DFT results

Crystal  Case  Theory  Remark  Bond distance R(Si–Cl) [angstrom]  Bond length between adsorbate Si and surface Cl [angstrom]  d(Si–Si) to the surface [angstrom]  Height above the topmost non-hydrogen atom of the adsorbate-free surface [angstrom]
Si(100)-(2×1), with one Cl on each dimer atom  Si atom (in Cl2Si; bonded to 2 Cl, and to Cl and Si of the surface) of reacted SiCl2 (turned into Cl3Si (with Cl from the slab, on Si)), coverage 0.85 per nm²  r2SCAN+rVV10  other products may be lower  2.03  2.05  2.35  0.3